- CaPt₃B (calcium platinum boride) (P-6m2, #187), neutral vacant platinum site, 30-site supercell, all Δμ = 0 relative to the elemental phases: DFT (PBEsol) formation energy 2.4 eV
- LuAlB2O6 (R-3), Sn substituting for Al, 1 in 4: PET-OMat-S (machine-learned potential) substitution energy 4.9 eV
- LaYCo₂ intermetallic (Amm2, #38), (010) surface, t_film = 4.0 Å: HSE06 hybrid DFT (remark: doubtful: it includes the strain energy of another functional's geometry) surface energy 0.3 J/m²
- In₃Au₄Sb₃Bi₂ (Cm, #8), neutral antimony-on-indium antisite (site 1 of 3), 36-atom supercell: WC density of states within about 0.4 eV of the Fermi level 0.386 states/eV per atom
- Al₂NP (R3m, #160): LAK mean electron effective mass 0.24 electron masses
- orthorhombic SiS₂, silicon-site iron, sublattice concentration 1/16: PBEsol+SOC net spin moment of the cell 3.984 μB, largest spin moment on one atom 2.886 μB, largest orbital moment on one atom, in size 0.043 μB
- V₃AsN (Cmcm, #63), nitrogen-site carbon, sublattice concentration 1/6: r2SCAN meta-GGA substitution energy 1.1 eV
- Hf₃Ti₃In₂ intermetallic (Pmm2, #25): r2SCAN meta-GGA lattice constant a 4.947 Å, lattice constant b 5.916 Å, lattice constant c 5.457 Å, density 9.447 g/cm³, mean distance to the nearest neighbour 2.939 Å, mean distance from In to its 12 nearest neighbours 3.051 Å
- ReB2-type RuB2 (P63/mmc), (10-10) surface, 7.5 Å film: WC (remark: doubtful) density of states within about 0.2 eV of the Fermi level 0.305 states/eV per atom
- Ta2Pd (Fmmm), (100) surface, 12.7 Å film: HSE12 work function 3.9 eV
- SnS2, sheet: DFT (PBEsol) electron affinity 5.2 eV
- IrPTe (Pbca, #61), phosphorus-site tin, sublattice concentration 1/8: r2SCAN+rVV10 substitution energy 1.7 eV
- Zr6SnBi2 (P31m): r2SCAN meta-GGA density of states within about 0.4 eV of the Fermi level 0.607 states/eV per atom
- CrRuIrGa (F-43m), (110) surface, 8.4 Å film: BEEF-vdW (remark: not the ground state) theoretical band gap 0.0 eV
- NpH3 (P-3m1), Y substituting for Np, 1 in 12: r2SCAN meta-GGA (remark: doubtful: it includes the strain energy of another functional's geometry) substitution energy -0.7 eV
- Ge₂Mg₂Se₂STe (Cm, #8): HSE06 hybrid DFT theoretical band gap 1.2 eV
- In2GeSTe2 (P3m1), neutral Te vacancy (next to 6 In), 24-atom cell, from the pure elements: r2SCAN+SOC formation energy 0.9 eV
- MnFePtNi₃ intermetallic (P4mm, #99): MACE-MPA-0 (machine-learned potential) (remark: without LO-TO splitting) highest zone-center phonon frequency 245 cm⁻¹
- Sr2Ga2TaNbO10 (P-1): DFT (PBEsol) volume 14 Å³ per atom
- ZrOTe (P4/nmm, #129): r2SCAN+D3(BJ) volume 20 Å³ per atom
- YPSe (Cm, #8), phosphorus-site bromine (site 1 of 2), sublattice concentration 1/10: r2SCAN meta-GGA theoretical widest gap near the Fermi level 0.318 eV, theoretical gap between filled and empty levels 0.000 eV
- NbRu intermetallic (P4/mmm, #123): MS2 density of states within about 0.4 eV of the Fermi level 1.113 states/eV per atom
- SrLi₂GeS₄ (I-42m, #121), (100) surface, t_film = 6.5 Å: SOGGA (remark: doubtful: it includes the strain energy of another functional's geometry) surface energy 0.5 J/m²
- CsKTeSe (P3m1): SCAN hole mass (harmonic mean over directions) 1.887 m_e
- NiAgAl₂ intermetallic (P4/mmm, #123), (110) surface, t_film = 12.3 Å: DFT (PBEsol) surface energy 1.4 J/m²
- Sr₅CaO₆ (strontium calcium oxide) (C2/m, #12), (010) surface, t_film = 16.1 Å: r2SCAN+D3(BJ) surface energy 1.5 J/m²
- NbPt₆Ga intermetallic (P4/mmm, #123), neutral vacant platinum site (next to 4 Ga and 8 Pt), 32-site supercell, all Δμ = 0 relative to the elemental phases: HSE06 hybrid DFT (remark: doubtful: it includes the strain energy of another functional's geometry) formation energy 1.5 eV
- HfTi₃CN₃ (Pm-3m, #221), hafnium-site zirconium, sublattice concentration 1/4: DFT (PBEsol) substitution energy 0.1 eV
- Zr2Pd2Cu2GaAl (P-4m2), neutral Ga-on-Al antisite, 32-atom cell, from the pure elements: HSE06 hybrid DFT (remark: doubtful: it includes the strain energy of another functional's geometry) formation energy 0.2 eV
- anticotunnite Li₂O, (001) surface, t_film = 8.7 Å: PET-OMAD-S (machine-learned potential) surface energy 0.6 J/m²
- PtNiSi (platinum nickel silicide) (P4/nmm, #129), (001) surface, t_film = 12.0 Å: HSE06 hybrid DFT (remark: doubtful: it includes the strain energy of another functional's geometry) surface energy 1.9 J/m²
- LiFeW₂O₈ (lithium iron tungsten oxide) (C2/c, #15), neutral vacant oxygen site (site 3 of 4), 48-atom supercell: r2SCAN+rVV10 (remark: not the ground state) net spin moment of the cell 18 μB, largest spin moment on one atom 3.865 μB